Calculated properties

r2SCAN gives an O vacancy in amorphous In-Ga-Zn oxide (In:Ga:Zn = 1:1:2) (162-atom sample no. 8) (remark: a learned potential made the glass; not checked against measurements) a mean energy over all O sites, relative to the most stable form found (charge +2, each only locally relaxed) of 1.69 eV and a standard deviation of the energy over all O sites (charge +2, each only locally relaxed) of 0.71 eV.
r2SCAN gives H interstitial in low-density amorphous InGaZnO4 (5.24 g/cm³) (S3 (168-atom structural model)) (remark: a learned potential made the glass; not checked against measurements) a mean energy over all O sites, relative to the most stable form found (charge +1) of 0.94 eV and a standard deviation of the energy over all O sites (charge +1) of 0.44 eV.